DFT (PBE) run on tetragonal SrRuN2 [P4/nmm], in the SrSnN2 lattice finished: density of states within about 0.2 eV of the Fermi level = 0.726 states/eV per atom
LAK run on monoclinic Zr2TiPtSi4 [Pm], ε_biax = -2% in the (001) plane finished: density of states within about 0.2 eV of the Fermi level = 0.421 states/eV per atom
DFT (PBEsol) run on monoclinic CuCo2BiO4 [C2/m], P = 15 GPa (remark: doubtful) finished: density of states within about 0.2 eV of the Fermi level = 0.312 states/eV per atom
DFT (PBEsol) run on rock-salt hafnium mononitride [Fm-3m] finished: density of states within about 0.2 eV of the Fermi level = 0.300 states/eV per atom, mean Fermi velocity = 11.03 10⁵ m/s, shear modulus (Hill average) = 168.2 GPa, Young's modulus (Hill average) = 423.4 GPa, elastic constant C11 = 645.9 GPa, elastic constant C12 = 115.0 GPa; vs expt.: shear modulus 141 GPa (isotropic average), Young's modulus 498 GPa (rock salt, orientation average from single-crystal elastic constants), C11 679 GPa (rock salt), C12 119 GPa (rock salt)
DFT (PBEsol) run on Pd2InP [Pmn21] finished: density of states within about 0.2 eV of the Fermi level = 0.273 states/eV per atom
RPBE+D3 run on AgSn2 [P6/mmm], at 6 GPa finished: density of states within about 0.2 eV of the Fermi level = 0.383 states/eV per atom
DFT (PBEsol) run on NiCu5Al2 [R-3m], -3% biaxial strain in the (11-20) plane finished: density of states within about 0.2 eV of the Fermi level = 0.303 states/eV per atom, mean in-plane stress, positive in tension = -11.12 GPa
rSCAN run on orthorhombic NbWSe4 [Cmmm] finished: density of states within about 0.2 eV of the Fermi level = 0.660 states/eV per atom